ruthenium substituting for Si at the Σ9 (221)[1-10] symmetric tilt grain boundary in fluorite CoSi$_2$, 2.36 solute atoms per nm² by DFT-r2SCAN => shortest Ru-Si distance 2.42 Å, shortest Ru-Co distance 2.61 Å, Bader charge of the Ru solute -0.58 e, expansion normal to the boundary, relative to the clean one -0.10 Å